When the band of the antisymmetric Si-N stretch of NH bonded to two Si (one mode per cell) at the reacting site before the step Mo(CO)6 → Mo(CO)5* + CO on β-Si3N4(0001) (NH2: 6.0 nm⁻², NH: 6.0 nm⁻²) (in-plane cell area of 1.5 nm²) is calculated with r²SCAN+rVV10 (remark: not checked against measurements; less sure, as it couples to atoms that were held), the infrared intensity (per cell, field normal to the surface) is 3.7 km/mol. When an O atom (of a hydroxyl; neighbours Ga at 1.85 Å (which has 4 O), Ga at 1.93 Å (5 O); H at 1.021 Å; 1.02 Å from the defect) at interstitial H (charge +1; as a hydroxyl; nearest metals Ga at 2.3 Å, Ga at 2.3 Å, Ga at 2.5 Å, Ga at 2.5 Å and Ga at 3.1 Å) in amorphous Ga2O3 is calculated with r2SCAN meta-GGA (remark: such values missed their lab check; a learned potential made the glass), the quadrupole coupling C_Q of ¹⁷O is 5.87 MHz and the field-gradient asymmetry η is 0.47. When an O atom (neighbours Ga at 1.91 Å (which has 5 O), In at 2.13 Å (5 O), In at 2.16 Å (6 O)) in a-InGaZnO (In:Ga:Zn = 1:4:1) (pristine structure from quench run 4, 1 eV line broadening, absolute energy scale set by the measured peak of ZnO) is calculated with LAK with a full core hole on r²SCAN geometries (remark: such values missed their lab check; a learned potential made the glass), the onset of the O K-edge absorption (where the cross-section reaches 0.25 Mb) is 531.26 eV, the centroid of the O K-edge absorption (over 528 to 548 eV) is 538.77 eV, the peak energy of the O K-edge absorption (1st of 3 peaks) is 532.7 eV, the peak energy of the O K-edge absorption (2nd of 3 peaks) is 538.3 eV and the peak energy of the O K-edge absorption (3rd of 3 peaks) is 540.0 eV. When Cu at the Zr position in monoclinic zirconium dioxide (P21/c) (total magnetic moment 0 μB for q = -1 and 1 μB for q = -2) is calculated with HISS (remark: the spin is unsure; such values missed their lab check), the vertical emission energy if radiative (electron capture at charge -1) is 3.15 eV and the vertical photoionization energy (electron release from charge -2) is 5.73 eV.